DFT results

Ba2Sr2CuAgSb2 in P-4m2 was studied in PET-OMat-S+D3(BJ) (machine-learned potential), where its formation energy referenced to the F-43m phases of BaSrAgSb and BaSrCuSb equals 0.377 meV per atom.